DFT results

SnCaRbCl5 (C2/c, #15) by r2SCAN+rVV10 -> number of 4p electrons per rubidium atom in filled states 6.0, normalized first moment of the occupied Rb 4p projected density of states about the VBM -9.53 eV, number of 5s electrons per tin atom in filled states 1.9, normalized first moment of the occupied Sn 5s projected density of states about the VBM -4.40 eV, number of 5p electrons per tin atom in filled states 1.4, number of 3p electrons per chlorine atom in filled states 5.6
IrRuKO6 (P312, #149) by DFT-r2SCAN -> number of 2p electrons per oxygen atom in filled states 4.8, normalized first moment of the occupied O 2p projected density of states about the VBM -3.83 eV
Mo3ThK2O12 (C2/c, #15) by DFT-r2SCAN -> number of 3p electrons per potassium atom in filled states 6.0, normalized first moment of the occupied K 3p projected density of states about the VBM -10.32 eV, number of 6d electrons per thorium atom in filled states 1.3, normalized first moment of the occupied Th 6d projected density of states about the VBM -3.16 eV, number of 5f electrons per thorium atom in filled states 0.6, normalized first moment of the occupied Th 5f projected density of states about the VBM -1.97 eV
Bi25GaO39 (P1) by DFT-r2SCAN -> number of 4p electrons per gallium atom in filled states 0.8, normalized first moment of the occupied Ga 4p projected density of states about the VBM -3.17 eV, number of 2p electrons per oxygen atom in filled states 5.0, normalized first moment of the occupied O 2p projected density of states about the VBM -2.36 eV
Zn3Cu6Ge (P2_1/m, #11) by DFT-r2SCAN -> number of 4p electrons per germanium atom in filled states 3.3, occupied Ge 4p band center relative to the Fermi level -4.41 eV
AgIn(BF4)2 (P-3) by DFT-r2SCAN -> number of 2p electrons per boron atom in filled states 0.8, normalized first moment of the occupied B 2p projected density of states about the VBM -6.71 eV, number of 2p electrons per fluorine atom in filled states 5.5, normalized first moment of the occupied F 2p projected density of states about the VBM -4.50 eV
ZrPu3Li4S8 (R-3m, #166) by DFT-r2SCAN -> number of 6d electrons per plutonium atom in filled states 2.1, number of 5f electrons per plutonium atom in filled states 5.4, occupied Pu 5f band center relative to the Fermi level -1.05 eV, number of 4d electrons per zirconium atom in filled states 2.6, number of 3p electrons per sulfur atom in filled states 4.7, occupied S 3p band center relative to the Fermi level -3.97 eV
CoMg2Cl6 (P-31m, #162) by r2SCAN+U+rVV10 -> number of 3d electrons per cobalt atom in filled states 7.2, normalized first moment of the occupied Co 3d projected density of states about the VBM -2.65 eV, number of 3p electrons per chlorine atom in filled states 5.7, normalized first moment of the occupied Cl 3p projected density of states about the VBM -1.81 eV
Al3PtNi2 (P4/mmm, #123) by DFT-r2SCAN -> number of 3d electrons per nickel atom in filled states 9.0, occupied Ni 3d band center relative to the Fermi level -2.37 eV, number of 5d electrons per platinum atom in filled states 9.1, occupied Pt 5d band center relative to the Fermi level -4.59 eV, number of 3p electrons per aluminum atom in filled states 2.3, occupied Al 3p band center relative to the Fermi level -4.84 eV
SnSc6Sb2Se3 (C2/m, #12) by DFT-r2SCAN -> number of 3d electrons per scandium atom in filled states 1.9, occupied Sc 3d band center relative to the Fermi level -2.80 eV, number of 5s electrons per tin atom in filled states 1.5, occupied Sn 5s band center relative to the Fermi level -7.65 eV, number of 5p electrons per tin atom in filled states 3.3, occupied Sn 5p band center relative to the Fermi level -2.04 eV
Cu2Mn3TiP6O24 (P1, #1) by r2SCAN+U -> number of 3d electrons per copper atom in filled states 9.2, normalized first moment of the occupied Cu 3d projected density of states about the VBM -4.07 eV, number of 3d electrons per manganese atom in filled states 4.8, normalized first moment of the occupied Mn 3d projected density of states about the VBM -3.94 eV, number of 3d electrons per titanium atom in filled states 1.9, normalized first moment of the occupied Ti 3d projected density of states about the VBM -4.63 eV
Pt5Pd4Ge4 (I4/m, #87) by DFT-r2SCAN -> number of 4p electrons per germanium atom in filled states 2.7, occupied Ge 4p band center relative to the Fermi level -5.04 eV
CrSbS2 (R-3m, #166) by DFT-r2SCAN -> number of 3p electrons per sulfur atom in filled states 4.7, occupied S 3p band center relative to the Fermi level -3.81 eV
Ni4LaGe2 (I4/mcm, #140) by DFT-r2SCAN -> number of 4s electrons per germanium atom in filled states 1.4, occupied Ge 4s band center relative to the Fermi level -9.44 eV, number of 4p electrons per germanium atom in filled states 3.1, occupied Ge 4p band center relative to the Fermi level -3.83 eV
BaMgMo2O8 (P-3m1) by DFT-r2SCAN -> number of 5p electrons per barium atom in filled states 5.9, normalized first moment of the occupied Ba 5p projected density of states about the VBM -10.21 eV, number of 4d electrons per molybdenum atom in filled states 3.4, normalized first moment of the occupied Mo 4d projected density of states about the VBM -3.48 eV, number of 2p electrons per oxygen atom in filled states 4.9, normalized first moment of the occupied O 2p projected density of states about the VBM -1.81 eV
Sc2Ag4In (R-3m) by DFT-r2SCAN -> number of 3d electrons per scandium atom in filled states 1.9, occupied Sc 3d band center relative to the Fermi level -1.82 eV, number of 4d electrons per silver atom in filled states 9.8, occupied Ag 4d band center relative to the Fermi level -5.07 eV, number of 5s electrons per indium atom in filled states 1.3, occupied In 5s band center relative to the Fermi level -6.02 eV